Simulation summary

## orthorhombic BeZnS$_{2}$ in Pmn2$_{1}$, no. 31, (010) surface, 21.7 Å film
WC results
ionisation energy: 5.9 eV

## Sc2InAl2N5 in Imm2, (010) surface, 4.4 Å film
GGA-PBEsol results
ionisation energy: 4.2 eV